Simulation summary

Formula; Case; Method; Remark; Bader atomic charge of the reacting chlorine atom in the transition-state structure [e]
Ru(10-10) with 1.1 Cl/nm² on the terrace; etch step *RuCl3 + *Cl → RuCl4(g) (the Ru is an adatom, and takes Cl from the terrace), 0.92 nm² cell; r2SCAN+rVV10; r2SCAN+rVV10's magnetism here may be an artefact; -0.49